DFT results

Sn2SSe2Te [Imm2, No. 44], Sb incorporated on the Sn sublattice (next to 1 S, 3 Se and 2 Te), 1 out of 12
functional: DFT-LDA
density of states within about 0.4 eV of the Fermi level: 0.252 states/eV per atom

Y3IrPd2Al3 [P31m], Au substituting for Pd, 1 in 6
functional: HSE
remark: doubtful: it includes the strain energy of another functional's geometry
substitution energy: 0.40 eV

Co2Hf3Si4 [C2/m, No. 12], neutral Co-site vacancy, 27-atom host supercell
functional: PBEsol+DMFT
largest lasting moment of a d shell in the paramagnet: 0.194 μB
largest instantaneous moment of a d shell: 1.369 μB

orthorhombic erbium chromite
functional: GGA-PBEsol
remark: doubtful: differences from other cells or methods may come from unequal k-meshes, smearings or other settings
spin polarisation near the Fermi level: -41.93 %